Simulation summary

Lu3InC2F4 in No. 8 was studied in GGA-PBEsol, where its static ε_r equals 22.0.